First-principles data

We ran RPBE//r2SCAN+rVV10 on a neutral Te atom on Sb's site in clean GaSb(110) (1.58 nm² cell) (remark: r2SCAN+rVV10 missed its lab check; may include the trapping of the dopant's carrier) and found that its E_seg(6→surface), negative = favourable is -0.47 eV, its E_seg (layer 6 → layer 2), negative if favorable is -0.12 eV, its segregation energy from the sixth atomic layer to the third atomic layer, negative if favourable is 0.07 eV and its layer-6-to-layer-4 segregation energy, negative values favour segregation is 0.08 eV.
When a neutral B atom on In's site in clean InN(10-10) (1.61 nm² cell) is calculated with r2SCAN+rVV10 (remark: this method missed its lab check), the E_seg(6→surface), negative = favourable is -2.55 eV, the E_seg (layer 6 → layer 2), negative if favorable is -1.01 eV, the segregation energy from the sixth atomic layer to the third atomic layer, negative if favourable is -0.21 eV and the layer-6-to-layer-4 segregation energy, negative values favour segregation is -0.17 eV.
When a neutral N atom on As's site in clean (110)-oriented InAs surface (surface supercell of 1.57 nm²) is calculated with rev-vdW-DF2//r2SCAN+rVV10 (remark: r2SCAN+rVV10 missed its lab check), the E_seg(6→surface), negative = favourable is 0.18 eV, the E_seg (layer 6 → layer 2), negative if favorable is -0.16 eV, the segregation energy from the sixth atomic layer to the third atomic layer, negative if favourable is 0.10 eV and the layer-6-to-layer-4 segregation energy, negative values favour segregation is -0.03 eV.
We ran r2SCAN+rVV10 on a neutral Al atom on In's site in clean (110)-oriented InAs surface (surface supercell of 1.57 nm²) (remark: this method missed its lab check) and found that its E_seg(6→surface), negative = favourable is 0.28 eV, its E_seg (layer 6 → layer 2), negative if favorable is -0.01 eV, its segregation energy from the sixth atomic layer to the third atomic layer, negative if favourable is 0.00 eV and its layer-6-to-layer-4 segregation energy, negative values favour segregation is 0.00 eV.
When a neutral Ga atom on In's site in clean InAs(110) (1.57 nm² cell) is calculated with HSE06-D3(BJ)//r2SCAN+rVV10 (remark: r2SCAN+rVV10 missed its lab check), the E_seg(6→surface), negative = favourable is 0.04 eV, the E_seg (layer 6 → layer 2), negative if favorable is -0.02 eV, the segregation energy from the sixth atomic layer to the third atomic layer, negative if favourable is -0.01 eV and the layer-6-to-layer-4 segregation energy, negative values favour segregation is -0.01 eV.
We ran RPBE//r2SCAN+rVV10 on a neutral Mg atom on In's site in clean (110)-oriented InSb surface (surface supercell of 1.80 nm²) (remark: r2SCAN+rVV10 missed its lab check) and found that its E_seg(6→surface), negative = favourable is 0.31 eV, its E_seg (layer 6 → layer 2), negative if favorable is 0.02 eV, its segregation energy from the sixth atomic layer to the third atomic layer, negative if favourable is 0.03 eV and its layer-6-to-layer-4 segregation energy, negative values favour segregation is 0.01 eV.